{"formula": "interstitial H near the SiO2/Si(111) interface", "case": "0.1 Å inside a-SiO2 from interface 1, Si coordination number 2 (q = +1) and 1 (q = -1)", "xc": "HSE06", "remark": "one site in one model; a metastable level; its rebonding leaves an atom further out short of a bond; this method missed its lab check; includes rebonding", "vertical level above valence band of Si (charge 0 to -1) [eV]": 1.24, "relaxation energy after the vertical transition (charge 0 to -1) [eV]": 0.73, "mass-weighted displacement ΔQ between the charge states (0/-1) [amu^½ Å]": 8.1}
{"formula": "single Si vacancy in the near-interface region of Al2O3 on (001)-oriented Si", "case": "8.6 Å into the Si from interface 2, the lower (001) face of Si against Al2O3, at a site bonded to 4 Si", "xc": "HSE06", "remark": "one site in one model; one charge is only metastable; a nearby site is lower; a lower state of another sort isn't counted; not converged with the cell's size; this method missed its lab check", "vertical level above valence band of Si (charge -2 to -3) [eV]": 1.48, "relaxation energy after the vertical transition (charge -2 to -3) [eV]": 0.13, "vertical level above valence band of Si (charge -3 to -2) [eV]": 1.18, "relaxation energy after the vertical transition (charge -3 to -2) [eV]": 0.17, "mass-weighted displacement ΔQ between the charge states (-2/-3) [amu^½ Å]": 2.2}
{"formula": "Si vacancy near the interface of HfO2/SiO2 on Si (001)", "case": "4-fold Si-coordinated site in Si, 3.0 Å away from interface 1, where the upper Si(001) face meets SiO2", "xc": "HSE06", "remark": "one site in one model; a nearby site is lower; a lower state of another sort isn't counted; this method missed its lab check", "vertical level above valence band of Si (charge 0 to -1) [eV]": 1.12, "relaxation energy after the vertical transition (charge 0 to -1) [eV]": 0.50, "vertical level above valence band of Si (charge -1 to 0) [eV]": 0.32, "relaxation energy after the vertical transition (charge -1 to 0) [eV]": 0.30, "mass-weighted displacement ΔQ between the charge states (0/-1) [amu^½ Å]": 7.1}